Zr2N2Se (10-10) [P6_3/mmc, hexagonal], terminated by a half-occupied layer of Se over ZrN, from the bulk band edges
functional: r²SCAN
ionization potential: 5.3 eV

ordered CdTe0.75S0.25 (010) [Pmm2, orthorhombic], terminated by CdTe over CdTe and CdS, from the bulk band edges
functional: r2SCAN+rVV10
ionization potential: 5.4 eV

BeCd4S5 (100) [I-4, tetragonal], terminated by Cd over S, from the bulk band edges
functional: r²SCAN
ionization potential: 6.3 eV

Ca2SbF (010) [Cmce, orthorhombic], terminated by F over Ca, from the bulk band edges
functional: HSE
ionization potential: 3.1 eV